{"compound": "CoSb2O3Br2", "system": "S-on-O substitution (S_O) (site 2 of 2) in a sheet, 1 in every 12 substituted", "method": "PBEsol", "remark": "not the ground state", "net magnetic moment of the simulation cell (spin only) [μ_B]": 12, "maximum local spin moment [μ_B]": 2.387}
{"compound": "Ag2Cu5Al5", "space_group": "P3m1, trigonal", "system": "Au-on-Ag substitution (Au_Ag) (next to 9 Ag and 3 Cu), 1 in every 8 substituted", "method": "HSE06", "substitution energy E_sub [eV]": -0.27}
{"compound": "ScHfSb", "space_group": "P4/nmm, tetragonal", "system": "W-on-Sc substitution (W_Sc), 1 in every 8 substituted", "method": "BLYP", "D(E) averaged from about 0.4 eV below to about 0.4 eV above EF [states/eV per atom]": 0.809}
{"compound": "HfGaAlTl", "space_group": "F222, orthorhombic", "method": "PBEsol", "D(E) averaged from about 0.4 eV below to about 0.4 eV above EF [states/eV per atom]": 0.286, "energy of mixing ΔE_mix (reference states: HfGaAl2 and HfGaTl2, both in space group I4/mmm) [meV/atom]": 5.278}
{"compound": "NbMoS2Se2", "space_group": "Pmm2", "system": "neutral O interstitial, 24-atom cell", "method": "rVV10", "D(E) averaged from about 0.4 eV below to about 0.4 eV above EF [states/eV per atom]": 0.503}
{"compound": "YSc2N3", "space_group": "Cmcm", "system": "(100) surface, 5.7 Å film", "method": "HSE06", "EA [eV]": 1.96}
{"compound": "NbNiSi", "space_group": "P4/nmm, tetragonal", "method": "r2SCAN+rVV10", "heat of formation [eV per atom]": -0.74}
{"compound": "cuprite (Cu2O)", "method": "HSE06", "calculated max. energy gap near EF [eV]": 1.960, "calculated electronic gap between occupied and empty levels [eV]": 1.960, "experiment": "band gap = 2.1 eV (direct)"}
{"compound": "NbMo2Se4Te2", "space_group": "Cm, monoclinic", "system": "2D sheet, layer number N = 1", "method": "HSE06+D3(BJ)", "remark": "doubtful: it includes the strain energy of another functional's geometry", "heat of formation [eV per atom]": -0.47}
{"compound": "Ta3NbSe3S3", "space_group": "Pm", "method": "r2SCAN", "D(E) averaged from about 0.4 eV below to about 0.4 eV above EF [states/eV per atom]": 0.405, "Hill-averaged shear modulus GH [GPa]": 48.69, "modulus of elasticity (Hill average) [GPa]": 120.6, "energy of mixing ΔE_mix (reference states: Nb4Se3S3 and Ta4Se3S3, both in space group Pm) [meV/atom]": -6.265, "Hill-averaged Poisson ratio": 0.239, "longitudinal acoustic velocity (polycrystalline average) [km s⁻¹]": 4.125}
{"compound": "SnPt2S2Se4", "space_group": "C2/m, monoclinic", "method": "rVV10", "remark": "doubtful: the gap is so narrow that the bands may be crossed or inverted", "calculated minimum direct energy gap [eV]": 0.762}
{"compound": "CaZnIn4", "system": "(110)-oriented slab, ~13 Å thick, indexed on the ordered crystal's axes", "method": "LDA", "electron work function [eV]": 3.50}
{"compound": "In5NP4", "space_group": "I-4, tetragonal", "system": "As-on-P substitution (As_P), 1 in every 16 substituted", "method": "HSE06", "calculated max. energy gap near EF [eV]": 0.868, "calculated electronic gap between occupied and empty levels [eV]": 0.868}
{"compound": "Cs2TaOCl5", "space_group": "I4mm, tetragonal", "system": "neutral Cl vacancy defect (Vac_Cl) (site 2 of 2), 36-atom host supercell", "method": "WC", "remark": "doubtful: the moment doesn't fit the electron count, so bands are partly filled on this k-mesh", "calculated max. energy gap near EF [eV]": 2.761, "calculated electronic gap between occupied and empty levels [eV]": 0.000}
{"compound": "HfTi2Al2", "space_group": "P4/mbm", "system": "(100) surface, 7.4 Å film", "method": "mBEEF", "calculated band gap [eV]": 0.00}
{"compound": "β-Na2ThF6", "system": "(10-10) face, 10.4 Å thick film", "method": "HISS", "calculated minimum direct energy gap [eV]": 9.637}
{"compound": "Rh2Cu5", "space_group": "P-1, triclinic", "system": "Pt-on-Cu substitution (Pt_Cu) (next to 8 Cu and 4 Rh), 1 in every 20 substituted", "method": "PET-MAD-S 1.6 (machine-learned potential)", "substitution energy E_sub [eV]": -0.33}
{"compound": "Au3Sn2Sb2", "space_group": "C2/m, monoclinic", "system": "Li-on-Au substitution (Li_Au) (7-fold site), 1 in every 12 substituted", "method": "r2SCAN+SOC", "remark": "doubtful: it includes the strain energy of another functional's geometry", "substitution energy E_sub [eV]": -0.21}
{"compound": "rutile GeO2", "system": "P-on-Ge substitution (P_Ge), 1 in every 16 substituted", "method": "LDA (VWN)", "calculated max. energy gap near EF [eV]": 1.473, "calculated electronic gap between occupied and empty levels [eV]": 0.000, "experiment": "undoped GeO2 (rutile, P42/mnm): band gap = 4.68 eV"}
{"compound": "CoTi2S4", "space_group": "C2/m", "system": "(001) surface, 10.2 Å film", "method": "LDA", "electron work function [eV]": 5.08}
{"compound": "Ta2V3Mo", "space_group": "R-3m, rhombohedral", "method": "OFR2", "calculated band gap [eV]": 0.00}
{"compound": "RbKGeF6", "space_group": "P3m1", "method": "SevenNet-0 (machine-learned potential)", "cell volume per atom [Å³/atom]": 16.3}
{"compound": "ordered Cd0.75Zn0.25Se0.5Te0.5", "space_group": "Pmm2, orthorhombic", "system": "neutral native Te interstitial (Te_i), 32-atom host supercell", "method": "BLYP+D3", "calculated max. energy gap near EF [eV]": 0.421, "calculated electronic gap between occupied and empty levels [eV]": 0.421}
{"compound": "NiNbO4", "space_group": "C2/m", "method": "PBEsol", "heat of formation [eV per atom]": -1.88}